First-principles data

When As<sub>2</sub>Cr<sub>2</sub>I<sub>2</sub>V (C2/m, no. 12) (+0.8% uniaxial strain parallel to [001]) is calculated with DFT (PBEsol), the lattice parameter a is 13.46 Å, the lattice parameter b is 3.794 Å, the unit-cell edge length c is 6.833 Å, the mass density is 5.891 g/cm³, the average nearest-neighbor distance ⟨d<sub>NN</sub>⟩ is 2.546 Å and the min. As–1NN distance is 2.442 Å.
When NiHgGe4 (P4/mmm) (at 6 GPa) is calculated with DFT (PBE), the lattice parameter a is 4.068 Å, the unit-cell edge length c is 6.730 Å, the mass density is 8.197 g/cm³, the average nearest-neighbor distance ⟨d<sub>NN</sub>⟩ is 2.526 Å and the mean distance d<sub>avg</sub> of the 9 nearest atoms from the Ge site is 2.765 Å.
When Ti3Pt2CuAl6 (Imm2) is calculated with DFT-LDA, the lattice parameter a is 3.842 Å, the lattice parameter b is 3.904 Å, the unit-cell edge length c is 23.27 Å, the mass density is 7.225 g/cm³, the average nearest-neighbor distance ⟨d<sub>NN</sub>⟩ is 2.653 Å and the min. Pt–1NN distance is 2.592 Å.
We ran DFT (PBE) on AuMn<sub>2</sub>NiSb<sub>2</sub> (R3m, no. 160) and found that its lattice parameter a is 4.353 Å, its unit-cell edge length c is 21.65 Å, its mass density is 8.537 g/cm³ and its average nearest-neighbor distance ⟨d<sub>NN</sub>⟩ is 2.592 Å.